Compound & Space group & Case & Theory & Remark & Result & measured \\
\hline
Zr₃Pd₂Zn₇ & C2/m & - & HISS & - & DOS near EF (about ±0.4 eV) 0.650 states/eV per atom & - \\
Co₂Ni₈Zn & C2/m & (001) surface, d_slab = 10.6 Å & r²SCAN & - & electron work function 4.5 eV & - \\
Ba3ZrTa2O9 & P4/mmm & Cl substituting for O (site 2 of 4), 1 in 18 & GGA-PBEsol & - & DOS near EF (about ±0.4 eV) 0.216 states/eV per atom & - \\
Ba₂AuS₂Br & R-3m & - & r²SCAN & - & atomic volume 38 Å^3/atom & - \\
RuPtP & F-43m & - & GGA-PBEsol & without LO-TO splitting & maximum zone-center phonon frequency (no LO-TO splitting) 325 1/cm & - \\
VMoC & P3m1 & - & r²SCAN+SOC & - & calculated E_gap 0.0 eV & VMoC (hexagonal): band gap 0 eV (a metal, no gap) \\
GeBi₂Te₄ & R-3m & bismuth-site yttrium, doped with 25% yttrium & HSE & - & calculated largest energy gap near the Fermi level 1.044 eV; calculated electronic gap between occupied and empty levels 1.044 eV & undoped GeBi2Te4 (R-3m): band gap 0.18 eV \\
perovskite KUO₃ & - & - & PBEsol+U & doubtful & maximum phonon frequency at Γ (simulation cell) 819.8 1/cm & - \\